[r²SCAN+rVV10] one O₂ molecule on freestanding N-doped porous graphene (pore of one missing six-atom ring, 6 substitutional N atoms at the rim), bound by physisorption: center-of-mass distance from the midplane of the sheet = 2.16 angstrom, lateral distance of the center of mass from the defect center = 0.05 angstrom, acute angle between the molecule's axis and the sheet's normal = 88 degrees, sum of the net atomic Bader charges in the molecule = -0.02 e, distance between the closest pair of molecule O and sheet N atoms = 3.11 angstrom, O-O bond length in the molecule = 1.223 Å
[r²SCAN+rVV10] complex of one Cl₂ molecule with a free-standing hexagonal BN monolayer whose pore (one missing six-atom ring) is lined by 6 H atoms, one per rim atom, bound by physisorption (remark: the molecule can also react with the sheet): center-of-mass distance from the midplane of the sheet = 3.47 angstrom, lateral distance of the center of mass from the defect center = 2.05 angstrom, acute angle between the molecule's axis and the sheet's normal = 16 degrees, sum of the net atomic Bader charges in the molecule = -0.10 e, distance between the closest pair of molecule Cl and sheet N atoms = 2.66 angstrom, distance between the closest pair of molecule Cl and sheet B atoms = 3.14 angstrom